Calculated properties

r2SCAN-D4//ωB97X-D3(BJ) run on gas-phase dissociative ionization e⁻ + InMe2(NSi2H6) → InMe(NSi2H6) + CH3⁺ + 2 e⁻ (remark: not checked against measurements) finished: 0 K thermochemical limit for the reaction = 12.55 eV
r2SCAN-D4//ωB97X-D3(BJ) run on electron-impact fragmentation of Ta(CF3)F4 gas into a rearranged Ta(CF3)F3⁺ cation and the atomic anion F⁻ (remark: not checked against measurements) finished: 0 K thermochemical limit for the reaction = 9.50 eV
r2SCAN-D4//ωB97X-D3(BJ) run on the gas-phase dissociative electron attachment e⁻ + Ru(O)H → RuO⁻ + H (remark: not checked against measurements) finished: 0 K thermochemical limit for the reaction = 1.55 eV
B2GP-PLYP-D3(BJ)//ωB97X-D3(BJ) run on ion-pair production in the gas phase (e + C2H3 → CH2C⁺ + H⁻ + e), parent molecule: vinyl radical (remark: not checked against measurements) finished: 0 K thermochemical limit for the reaction = 14.12 eV
ωB97M-V//ωB97X-D3(BJ) run on the gas-phase dissociative ionization e⁻ + H3PO4 → PO(OH)2⁺ + OH + 2 e⁻, parent molecule: phosphoric acid (remark: not checked against measurements) finished: 0 K thermochemical limit for the reaction = 13.19 eV
ωB97M-V//ωB97X-D3(BJ) run on dissociative electron attachment to gas-phase TaCl4(OSiH3) producing TaCl4⁻ and SiH3O (remark: not checked against measurements; a ground state's spin is unsure) finished: 0 K thermochemical limit for the reaction = 2.70 eV
r2SCAN-D4//ωB97X-D3(BJ) run on the gas-phase ion-pair formation e⁻ + WOCl4(NCMe) → WCl4(NCMe)⁺ + O⁻ + e⁻, NCMe: acetonitrile (remark: not checked against measurements) finished: 0 K thermochemical limit for the reaction = 11.72 eV
PBE0-D3(BJ)//ωB97X-D3(BJ) run on gas-phase dissociative ionization e⁻ + Rh(MeCp)(cod) → Rh(cod)⁺ + MeCp + 2 e⁻, cod: 1,5-cyclooctadiene (remark: not checked against measurements) finished: 0 K thermochemical limit for the reaction = 9.75 eV
r2SCAN-D4//ωB97X-D3(BJ) run on e + WF2Cl4 → Cl + WF2Cl3+ + 2e (dissociative ionization, gas phase) (remark: not checked against measurements) finished: 0 K thermochemical limit for the reaction = 11.13 eV
PBE0-D3(BJ)//ωB97X-D3(BJ) run on gas-phase reaction e + SiH2(NiPr2) → SiH2 + NiPr2⁺ + 2e with rearrangement of the cation (remark: not checked against measurements) finished: 0 K thermochemical limit for the reaction = 8.18 eV
PBE0-D3(BJ)//ωB97X-D3(BJ) run on gas-phase dissociative electron attachment e⁻ + MoO2Cl(NEt2) → MoO2Cl + NEt2⁻ (remark: not checked against measurements) finished: 0 K thermochemical limit for the reaction = 3.04 eV
ωB97M-V//ωB97X-D3(BJ) run on gas-phase dissociative electron attachment e⁻ + GeEt3Cl → GeEt3 + Cl⁻ (remark: not checked against measurements) finished: 0 K thermochemical limit for the reaction = 0.96 eV